First-principles data

The (11-20) face of PbTl (space group R-3m) (10.3 Å film) was studied in PBEsol, where its density of states within about 0.2 eV of the Fermi level equals 0.414 states/eV per atom.
ordered CdS0.5Se0.5 (space group Pmc21) was studied in PBEsol+D3(BJ), where its calculated band gap equals 0.94 eV.
Within PET-OMat-S (machine-learned potential), TiNbSi4 (space group F222) is found to have a volume of 14.5 Å³/atom.
Within HSE06+D3(BJ)-ATM, the (11-20) face of HgCdSTe (space group R3m) (4.5 Å film) is found to have a calculated band gap of 2.31 eV.
Within PBE+D3(BJ), chlorine incorporated on the selenium sublattice (Cl_Se) (site 3 of 4) in ordered Hf0.75Zr0.25Se2 (space group P-3m1) (1 in 24) is found to have a lattice constant a of 3.707 Å, a lattice constant c of 24.31 Å, a mean distance from the doped site to its 3 nearest neighbours of 2.689 Å and a change in volume per atom of -0.537 %.
The (100) face of monoclinic GaInO3 (6.5 Å film) was studied in revPBE+D3(BJ), where its ionization potential equals 6.70 eV.
rhodium sesquioxide (Rh2O3) (space group R-3c) was studied in MACE-MPA-0 (machine-learned potential), where its volume equals 10.9 Å³/atom.
Within PET-OMat-S (machine-learned potential), nitrogen incorporated on the germanium sublattice (N_Ge) in Si4Ge3C (space group P-43m) (1 in 12) is found to have a substitution energy of 0.18 eV.